Crystal & Space group & Method & Result \\
\hline
HfSe$_{2}$S & P2$_{1}$/m & r2SCAN+rVV10 & formation energy -1.23 eV/atom \\
Ce$_{2}$Os$_{9}$B$_{6}$ & P6/mmm & PBE & net spin moment 0.00 μB/atom \\